First-principles data

## the reactant complex of the gas-phase ligand exchange Zr(CH3)2Cl2 + Al(CH3)3 → Zr(CH3)3Cl + Al(CH3)2Cl, singlet
ωB97X-D3(BJ) results
separation of the aluminum and chlorine atoms between which the reaction forms a bond: 4.40 Å
MBO(Al–Cl) for the bond formed during the reaction: 0.00